{"compound": "rhombohedral Ce₂Mn₉Fe₈", "space_group": "R-3m, rhombohedral", "method": "r2SCAN meta-GGA", "max. atomic moment [Bohr magnetons]": 3.67, "Js [T]": 0.15, "magnitude of the spin polarisation P at the Fermi energy [%]": 48}